Simulation summary

Formula & Space group & Case & Functional & Remark & Result \\
\hline
Nb3TiC2Ge2 & P3m1 & - & PET-OMat-S (machine-learned potential) & - & wavenumber of the lowest-lying optical phonon at the Brillouin zone centre (negative if imaginary) 96.21 cm^-1 \\
ordered Sc0.5In0.5N & Pmmm & - & LAK & - & calculated band gap 1.84 eV \\
Y2AgCu intermetallic & P4/mmm & - & PET-MAD-S 1.6 (machine-learned potential) & without LO-TO splitting & ω_max(Γ) 167 cm^-1 \\
NaCa2AsO & P4/mmm & - & PBEsol & - & bulk modulus 62 GPa \\
Cd2SrBr6 (cadmium strontium bromide) & P-62m & - & PBEsol & - & formation energy -1.24 eV atom⁻¹ \\
Ta5Si (tantalum silicide) & Cmmm & - & HSE06 & - & N(E) within ~0.2 eV of EF 0.456 states/eV per atom \\
Y2PtO2 (yttrium platinum oxide) & I4/mmm & - & SevenNet-l3i5 (machine-learned potential) & - & formation energy -2.48 eV atom⁻¹ \\
CuAgBr2Cl2 & C2 & - & HSE06+D3(BJ) & not the ground state; doubtful: the cell isn't fully relaxed & formation energy -0.51 eV atom⁻¹ \\
SrCuGe3 (strontium copper germanide) & I4mm & on the lattice of SrPtGe3 & PBEsol & without LO-TO splitting & ω_max(Γ) 209 cm^-1 \\
Sn2O3 & R-3 & -1.2% biaxial strain in the (0001) plane & ωB97X & - & calculated direct band gap 7.827 eV \\
PtCu intermetallic & Pmma & - & r2SCAN+rVV10 & - & N(E) within ~0.2 eV of EF 0.812 states/eV per atom; Fermi-surface average of vF 3.512 10⁵ m/s \\
NiSn intermetallic & P63/mmc & - & HSE06 & - & N(E) within ~0.4 eV of EF 0.387 states/eV per atom; highest phonon frequency at q = 0 for the cell used in the calculation 261.7 cm^-1 \\
CaAgAl4 intermetallic & F-43m & - & revTPSS & - & volume 19.4 Å³/atom \\
Hf2Zr3N4 (hafnium zirconium nitride) & P-3m1 & - & SevenNet-0 (machine-learned potential) & doubtful: the cell is unstable against strain in DFT & Hill-averaged shear modulus GH 60.38 GPa; E_Hill 163.1 GPa; elastic stiffness coefficient c11 299.1 GPa; elastic stiffness coefficient c12 151.8 GPa; elastic stiffness coefficient c13 130.9 GPa; elastic stiffness coefficient c33 230.1 GPa \\
Al2WO6 (aluminum tungsten oxide) & P-31m & at 2.5 GPa & r2SCAN & without LO-TO splitting & ω_max(Γ) 890 cm^-1 \\
CsGaGeSeS3 & P1 & - & PET-OMat-S+D3(BJ) (machine-learned potential) & - & bulk modulus 25 GPa \\